compound  symmetry  method  result
Cs4ThO4  C2/m  r2SCAN meta-GGA  theoretical density 4.46 g/cc; cohesive energy 4.25 eV atom⁻¹
Ge₂TeI₂  R3m  vdW-DF-cx  theoretical density 5.55 g/cc